First-principles data

[DFT (r2SCAN)] intermetallic Ru2RhPt (space group I4/mmm, no. 139): θ_D^el = 481.9 K
[DFT (r2SCAN)] hcp Ag (space group P63/mmc), -0.5% biaxial strain in the (0001) plane: lowest Γ-point phonon frequency excluding acoustic modes (imaginary reported as negative) = 66.96 1/cm